Na2Li2Zn2Se3S (space group Cm) / r²SCAN / mh* (harmonic average over directions): 0.652 m0 / VRH shear modulus G: 22.69 GPa / Young's modulus E in the Hill approximation: 56.87 GPa / maximum zone-centre vibrational frequency of the computational cell: 433.8 cm-1 / ΔE_mix vs. P3m1 NaLiZnSe2 and P3m1 NaLiZnS2: 16.85 meV per atom / ν (Hill average): 0.253
CdPb3STe3 (space group R3m) / mTASK / mh* (harmonic average over directions): 0.351 m0
TlCsSiCl5Br (space group Imm2) / GGA-PBEsol (remark: doubtful) / mh* (harmonic average over directions): 1.284 m0
ZrP2O6F2 (space group P-3m1) / HSE06+D3(BJ) (remark: doubtful) / mh* (harmonic average over directions): 2.109 m0
Al2AgTe3I (space group Cm) / OFR2 (remark: doubtful) / mh* (harmonic average over directions): 0.626 m0
Ca4Mg2SSe5 (space group C2/m) / GGA-PBEsol / mh* (harmonic average over directions): 0.399 m0 / VRH shear modulus G: 36.24 GPa / Young's modulus E in the Hill approximation: 89.56 GPa / maximum zone-centre vibrational frequency of the computational cell: 279.2 cm-1 / ΔE_mix vs. C2/m Mg6SSe5 and C2/m Ca6SSe5: 26.88 meV per atom / ν (Hill average): 0.236
ordered Mg0.8Zn0.2O (space group Immm) / TM (remark: doubtful) / mh* (harmonic average over directions): 2.155 m0
ordered Sc0.2In0.8N (space group I-4m2) / LDA / mh* (harmonic average over directions): 0.555 m0